Simulation summary

## gas-phase oxidative addition Ru(C2H5)Cp(CO) + H2 → RuH2(C2H5)Cp(CO)
ωB97X-D3(BJ) results
TS entropy at 298 K and 1 bar relative to separated reactants (singlet pathway, step 1 of 2): -77.2 J/(mol K)
change in zero-point energy from the free reactants to the transition state of step 1 of 2 on the singlet surface: 2.4 kJ/mol

## the gas-phase insertion MoOCl3 + SiH2 → MoO(SiH2Cl)Cl2
ωB97X-D3(BJ) results
transition-state entropy at 298 K and 1 bar (relative to the separated reactants, doublet path, step 2 of 2): -172.0 J/(mol K)
zero-point contribution to the transition-state enthalpy (relative to the separated reactants, doublet path, step 2 of 2): 15.8 kJ/mol

## vapor-phase ligand metathesis of IrF$_6$ with BH$_3$ giving IrHF$_5$ and BH$_2$F
ωB97X-D3(BJ) results
transition-state entropy at 298 K and 1 bar (relative to the separated reactants, quartet path, step 2 of 2): -115.9 J/(mol K)
zero-point contribution to the transition-state enthalpy (relative to the separated reactants, quartet path, step 2 of 2): -2.9 kJ/mol

## gas-phase reaction between AlF$_3$ and SiH$_2$ yielding the insertion product Al(SiH$_2$F)F$_2$
ωB97X-D3(BJ) results
TS entropy at 298 K and 1 bar relative to separated reactants (singlet pathway, step 2 of 2): -149.8 J/(mol K)
change in zero-point energy from the free reactants to the transition state of step 2 of 2 on the singlet surface: 13.8 kJ/mol

## gas-phase oxidative addition Ru(chd)(CO)2 + HCl → RuH(chd)Cl(CO)2, chd: 1,3-cyclohexadiene
ωB97X-D3(BJ) results
TS entropy at 298 K and 1 bar relative to separated reactants (singlet pathway, step 2 of 2): -147.0 J/(mol K)
change in zero-point energy from the free reactants to the transition state of step 2 of 2 on the singlet surface: 0.8 kJ/mol

## silylation channel of the gas-phase NbF$_5$ + Si$_2$H$_6$ reaction leading to Nb(SiH$_3$)F$_4$ + SiH$_3$F
ωB97X-D3(BJ) results
transition-state entropy at 298 K and 1 bar (relative to the separated reactants, singlet path): -172.7 J/(mol K)
zero-point contribution to the transition-state enthalpy (relative to the separated reactants, singlet path): 10.0 kJ/mol

## gas-phase ligand exchange MoH2Cp2 + Zn(C2H5)2 → MoH(C2H5)Cp2 + ZnH(C2H5)
ωB97X-D3(BJ) results
transition-state entropy at 298 K and 1 bar (relative to the separated reactants, singlet path): -198.7 J/(mol K)
zero-point contribution to the transition-state enthalpy (relative to the separated reactants, singlet path): 3.1 kJ/mol

## the gas-phase reaction SiCl(CH3)3 + Si(NH2)4 → Si(CH3)3(NHSi(NH2)3) + HCl, second reactant: a molecular model of an amino group; surface modeled: silicon nitride
ωB97X-D3(BJ) results
TS entropy at 298 K and 1 bar relative to separated reactants (singlet pathway, step 2 of 2): -166.1 J/(mol K)
change in zero-point energy from the free reactants to the transition state of step 2 of 2 on the singlet surface: -6.6 kJ/mol

## the gas-phase silylation RhCp(CO)2 + SiH4 → Rh(SiH3)(CO)2 + CpH
ωB97X-D3(BJ) results
TS entropy at 298 K and 1 bar relative to separated reactants (singlet pathway, step 1 of 2): -137.9 J/(mol K)
change in zero-point energy from the free reactants to the transition state of step 1 of 2 on the singlet surface: 0.5 kJ/mol

## formation of Rh(PF3)2 and HCl from RhCl(PF3)2 and a free H atom via gas-phase abstraction
ωB97X-D3(BJ) results
transition-state entropy at 298 K and 1 bar (relative to the separated reactants, doublet path): -80.5 J/(mol K)
zero-point contribution to the transition-state enthalpy (relative to the separated reactants, doublet path): 9.6 kJ/mol

## gas-phase reaction of Fe(CO)$_4$ with H$_2$ giving the oxidative-addition product FeH$_2$(CO)$_4$
ωB97X-D3(BJ) results
TS entropy at 298 K and 1 bar relative to separated reactants (singlet pathway, step 2 of 2): -147.7 J/(mol K)
change in zero-point energy from the free reactants to the transition state of step 2 of 2 on the singlet surface: 16.9 kJ/mol

## vapor-phase ligand metathesis of MoF$_6$ with Al(CH$_3$)$_2$Cl giving MoClF$_5$ and Al(CH$_3$)$_2$F
ωB97X-D3(BJ) results
TS entropy at 298 K and 1 bar relative to separated reactants (singlet pathway, step 2 of 2): -164.4 J/(mol K)
change in zero-point energy from the free reactants to the transition state of step 2 of 2 on the singlet surface: 3.9 kJ/mol